Simulation summary

At the r2SCAN level, Ni3IrSb8 (#10) shows an occupation n_3d per Ni atom of 8.9, an occupied Ni 3d band center relative to the Fermi level of -2.53 eV, an occupation n_5d per Ir atom of 8.2, an occupied Ir 5d band center relative to the Fermi level of -3.02 eV, an occupation n_5s per Sb atom of 1.7 and an occupied Sb 5s band center relative to the Fermi level of -9.51 eV.
At the r2SCAN level, V5S4 (#87) shows a mean imaginary part of the interband dielectric function from 800 to 2500 nm of 26.
At the HSE06 level, TlNiRuCl6 (#149) shows a max. abs. magnetic moment per Ni atom (within atomic spheres) of 1.68 Bohr magnetons and a max. abs. magnetic moment per Ru atom (within atomic spheres) of 0.74 Bohr magnetons.
According to r²SCAN+U, Rb2SrPu2O7 (#39) has an E_form of -2.83 eV atom⁻¹.